DFT results

We ran RPA@r2SCAN on Pt₂VTa [P4/mmm] and found that its energy of mixing from VPt and TaPt in the P4/mmm structure is -17.10 meV/atom.